First-principles data

According to r2SCAN+rVV10, atomic F/IrO<sub>2</sub>(110), clean surface (surface coverage 0.83 /nm²) (remark: the thin slab distorts) has a closest bonding distance of adsorbate F to surface Ir of 1.90 Å. At the r2SCAN+rVV10 level, F<sub>2</sub> on clean Ir(111) (coverage 0.98 per nm², reacted: split into 2 × F (on Ir), 1 F-F bond opened) shows a closest bonding distance of adsorbate F to surface Ir of 1.93 Å.